{"compound": "In2GaAlSb4", "space_group": "R3m", "system": "(11-20) surface, 11.4 Å film", "method": "revPBE", "remark": "doubtful: it includes the strain energy of another functional's geometry", "surface formation energy [J m-2]": 0.34}
{"compound": "PdNiSi2", "space_group": "Pmm2", "system": "(110) face, 9.1 Å thick", "method": "GGA-PBEsol", "surface formation energy [J m-2]": 1.01}
{"compound": "Co", "space_group": "Fm-3m", "system": "(110) surface, 8.7 Å film", "method": "MEAM (force field)", "surface formation energy [J m-2]": 2.09, "experiment": "Co (Fm-3m): mean surface energy = 1.95 J/m² (solid at melting point)"}
{"compound": "MoSi3C4", "space_group": "P3m1", "system": "(11-20) face, 7.8 Å thick", "method": "GGA-PBE", "surface formation energy [J m-2]": 2.25}
{"compound": "wurtzite AlN", "space_group": "P63mc", "system": "(10-10) surface, 8.1 Å film", "method": "PBE+rVV10L", "remark": "doubtful: it includes the strain energy of another functional's geometry", "surface formation energy [J m-2]": 2.32}
{"compound": "WMoN", "space_group": "I-4m2", "system": "(100) face, 8.5 Å thick", "method": "MACE-MPA-0 (machine-learned potential)", "surface formation energy [J m-2]": 1.94}
{"compound": "ordered In0.8Ga0.2P0.2As0.8", "space_group": "R3m", "system": "(11-20) face, 6.3 Å thick", "method": "SevenNet-l3i5 (machine-learned potential)", "surface formation energy [J m-2]": 0.47}
{"compound": "Bi3SbSe3Te3", "space_group": "Cm", "system": "(010) face, 6.3 Å thick", "method": "GGA-PBEsol", "surface formation energy [J m-2]": 0.39}
{"compound": "NiCu", "space_group": "P-6m2", "system": "(11-20) face, 3.7 Å thick", "method": "EAM (force field)", "surface formation energy [J m-2]": 1.88}
{"compound": "Cs2Se3", "space_group": "Cmc21", "system": "(100) surface, 4.1 Å film", "method": "PW91", "remark": "doubtful: it includes the strain energy of another functional's geometry", "surface formation energy [J m-2]": 0.18}
{"compound": "BaNiS2", "space_group": "P4/nmm", "system": "(100) face, 6.5 Å thick", "method": "rSCAN", "remark": "doubtful: it includes the strain energy of another functional's geometry", "surface formation energy [J m-2]": 0.68}
{"compound": "SnSb", "space_group": "P4/mmm", "system": "(110) face, 8.7 Å thick", "method": "GGA-PBEsol", "surface formation energy [J m-2]": 0.55}
{"compound": "CoNi3", "space_group": "P6_3/mmc", "system": "(0001) face, 6.0 Å thick", "method": "SevenNet-l3i5 (machine-learned potential)", "surface formation energy [J m-2]": 2.16}
{"compound": "beta-Pt2Si", "system": "(10-10) face, 22.5 Å thick", "method": "GGA-PBEsol", "remark": "doubtful: the cells may differ in a second way, such as a distortion that only some of them made, so their differences needn't come from the stated change", "surface formation energy [J m-2]": 1.74}
{"compound": "LaSi2TaO8", "space_group": "I-4m2", "system": "(100) face, 10.3 Å thick", "method": "GGA-PBE", "remark": "doubtful: it includes the strain energy of another functional's geometry", "surface formation energy [J m-2]": 0.35}
{"compound": "FeNiB2", "space_group": "P2_1/m", "system": "(010) face, 7.5 Å thick", "method": "PET-OMat-S (machine-learned potential)", "surface formation energy [J m-2]": 2.81}
{"compound": "Mg3Zn2O5", "space_group": "I4/mmm", "system": "(110) surface, 8.5 Å film", "method": "MACE-MPA-0 (machine-learned potential)", "surface formation energy [J m-2]": 0.69}
{"compound": "CoPd2Ni3", "space_group": "Amm2", "system": "(010) face, 7.5 Å thick", "method": "WC", "remark": "doubtful: it includes the strain energy of another functional's geometry", "surface formation energy [J m-2]": 2.41}
{"compound": "ordered AlP0.5As0.5", "space_group": "R3m", "system": "(11-20) face, 11.9 Å thick", "method": "TPSS", "remark": "doubtful: it includes the strain energy of another functional's geometry", "surface formation energy [J m-2]": 0.81}
{"compound": "AgCuIn4", "space_group": "Cmme", "system": "(110) face, 4.7 Å thick", "method": "optB88-vdW", "remark": "doubtful: it includes the strain energy of another functional's geometry", "surface formation energy [J m-2]": 0.58}
{"compound": "ordered AlP0.5Sb0.5", "space_group": "P3m1", "system": "(11-20) face, 18.4 Å thick", "method": "LDA", "remark": "doubtful: it includes the strain energy of another functional's geometry", "surface formation energy [J m-2]": 0.58}
{"compound": "anti-CdI2-type Ti2O", "system": "(10-10) face, 15.5 Å thick", "method": "SevenNet-l3i5 (machine-learned potential)", "surface formation energy [J m-2]": 1.50}
{"compound": "rutile ZnF2", "system": "(001) face, 4.8 Å thick", "method": "GGA-PBE", "surface formation energy [J m-2]": 0.67}
{"compound": "ordered SrHf0.5Zr0.5O3", "space_group": "I4/m", "system": "(100) face, 11.5 Å thick", "method": "SevenNet-0 (machine-learned potential)", "surface formation energy [J m-2]": 1.08}